Calculated properties

Calculations on Rb2YGaCl6 (R-3) with r2SCAN+rVV10 yield an n-type DOS effective mass of 1.8 m0, an effective density of states in the conduction band at 300 K of 6e+19 cm^-3, an energy of the next conduction band above the lowest one of 0.39 eV, a hole effective mass mp* of 1.2 m0, a DOS effective mass m*_DOS (holes) of 2.7 m0 and a hole effective density of states (Nv) at 300 K of 1.1e+20 cm^-3.